With r2SCAN, we obtain for Ba3MgZn2Cu6 (C2/m, No. 12) a ΔE_mix vs. R-3m BaMgCu2 and R-3m BaZnCu2 of 5.866 meV/atom.
Calculations on Ba3Mg2ZnCu6 (C2/m, No. 12) with HSEsol (remark: doubtful: it includes the strain energy of another functional's geometry) yield a ΔE_mix vs. R-3m BaMgCu2 and R-3m BaZnCu2 of 3.900 meV/atom.